HSE06 predicts that Y4Al3N7 (space group R3m) has a cell volume per atom of 11.8 Å^3/atom.

r²SCAN gives As2O5 (space group C2/c) a theoretical Eg (direct) of 2.898 eV.

PBEsol gives LuGa2 (space group P6/mmm) a lowest zone-center optical phonon frequency (negative if imaginary) of 54.52 cm-1.

r²SCAN gives Ti3Co3Si2Ge (space group P-6) a formation energy from the elements of -0.69 eV per atom.

PBEsol predicts that Zr3PdNiCuAl3 (space group P-6) (remark: without LO-TO splitting) has a top zone-centre optical mode of 344 cm-1.

LDA+SOC gives CoBr3 (space group C2/m) a theoretical Eg of 0.55 eV.

HISS gives Ba2Al3FeO8 (space group P3) a theoretical Eg of 5.79 eV.

v2-sregTM predicts that Rb3RhO4 (space group I4/mmm) (-3% strain applied along the [100] axis) has a N(E) within ~0.2 eV of EF of 0.336 states/eV per atom, a spin polarization P close to the Fermi level of 99.40 % and a maximum local spin moment of 0.913 μB.

LDA gives Al5NP2As2 (space group R3m) a cell volume per atom of 18.8 Å^3/atom.

OFR2 predicts that Zn2SnSe4 (space group I-4) has a harmonic average of the effective mass of holes over crystal directions of 0.291 m_0.

PET-MAD-S 1.6 (machine-learned potential) gives SrCuZnAs2 (space group I-4m2) a c44 of 19.22 GPa, a Voigt-Reuss-Hill Poisson ratio ν_VRH of 0.347, a longitudinal sound velocity vl (polycrystalline) of 3.838 km s⁻¹, a polycrystalline transverse sound velocity of 1.859 km s⁻¹ and a θD from elastic constants of 227.3 K.

r²SCAN gives Ag2Co2TiSe6 (space group P-31m) (remark: doubtful: the gap is so narrow that the bands may be inverted) a harmonic average of the effective mass of holes over crystal directions of 0.366 m_0.